compound, symmetry, functional, remark, largest local spin magnetic moment μ_spin [μB]
cubic TiIrCoSi, "F-43m, #216", vdW-DF-C09, not the ground state, 1.420